DFT results

formula	symmetry	case	method	S (300 K, doping 1e+18 cm⁻³) [uV/K]	S (300 K, doping 1e+19 cm⁻³) [uV/K]	S (300 K, doping 1e+20 cm⁻³) [uV/K]	S (300 K, doping 1e+21 cm⁻³) [uV/K]
Ag2TeF6	No. 136	hole carriers	HSE06 with spin–orbit coupling	687	488	289	92
Cd2V2O7	C2/m	electrons	HSE06 with spin–orbit coupling	-620	-422	-231	-91